DFT results

Formula & Symmetry & System & Functional & Remark & Smallest-magnitude principal value of the ¹⁷O hyperfine tensor [MHz] & ¹⁷O principal hyperfine coupling constant (middle by magnitude) [MHz] & Largest-magnitude principal value of the ¹⁷O hyperfine tensor [MHz] & Core-polarization contribution to the ¹⁷O isotropic hyperfine coupling constant [MHz] \\
\hline
HfO2 & Pca21 & vacancy of Hf next to a vacancy of O, charge -1, spin 1/2, on the O site with 3 Hf at a mean 2.10 Å, about C1 symmetry, nucleus: O with 3 Hf at 2.03 to 2.14 Å, 2.72 Å from the atom with the most spin & HSE & this charge is never the stable one; the electron may be partly the host's own & -0.73 & -1.14 & -9.60 & 2.21 \\
α-quartz silica & P3_221, no. 154 & hafnium–hydrogen complex (Hf_Si–H_i), charge 0, spin 1/2, about C1 symmetry, nucleus: O with 2 Si at 1.61 to 1.62 Å, 2.33 Å from the atom with the most spin, mean of 2 alike & HSE & this charge is never the stable one & -12.1 & -12.1 & -26.6 & 3.43 \\
alpha-Al2O3 & R-3c & interstitial Fe, charge +1, spin 3/2, about Ci symmetry, nucleus: O with 4 Al at 1.88 to 2.04 Å and 1 Fe at 2.06 Å, 2.06 Å from the atom with the most spin, mean of 4 alike & HSE & - & -9.45 & -11.7 & -17.6 & 1.45 \\